| formula | symmetry | theory | remark | aggregate shear-wave velocity V_S [km s⁻¹] | Debye temperature (elastic) [K] |
|---|---|---|---|---|---|
| S3 Se1 Zr6 | Amm2 | DFT-PBEsol | - | 3.128 | 386.3 |
| Al2 Ga2 Rh3 Ru1 Ta4 | Imm2 | DFT-r2SCAN | - | 2.354 | 319.0 |
| Cd3 O1 S2 | Cc | MACE-MPA-0 (machine-learned potential) | - | 1.867 | 221.7 |
| Ca1 Cu3 Ge3 O12 Si1 | R-3 | B3LYP | - | 4.887 | 765.6 |
| Br3 F1 Fr6 H2 | Cm | PET-MAD-S 1.6 (machine-learned potential) | - | 0.949 | 92.33 |
| Al2 As3 B4 P1 Sb2 | Cm | DFT-HSE06 | - | 4.062 | 511.9 |
| Al4 S1 Se3 Te2 | Cm | DFT-PBEsol | - | 2.129 | 233.3 |
| Y4InSe2S | I4/mmm | DFT-HSE06 | - | 2.832 | 321.5 |
| Mg-Co-Ga compound Mg2Co3Ga | P6_3/mmc | DFT-PBEsol | - | 3.203 | 447.6 |
| Ag-Pt-Cu compound Ag3Pt2Cu3 | C2/m | PET-OMat-S (machine-learned potential) | - | 1.831 | 248.4 |
| Ti-Nb-Fe-Co compound Ti6Nb3Fe2Co | Cmmm | DFT-r2SCAN | doubtful | 2.873 | 385.8 |
| As3 Mo4 P1 | Pm | MACE-MPA-0 (machine-learned potential) | - | 3.618 | 477.9 |
| Ag3AuSn4Sb4 | P-43m | AM05 | - | 0.722 | 83.47 |
| vanadium tin germanide V3SnGe5 | C2 | PET-OMat-S (machine-learned potential) | - | 3.220 | 424.9 |
| yttrium aluminum sulfide Y3Al2S6 | C2/m | PET-MAD-S 1.6 (machine-learned potential) | - | 3.431 | 411.9 |
| Ce4 F4 Se3 Te1 | I4mm | SevenNet-0 (machine-learned potential) | - | 2.025 | 244.3 |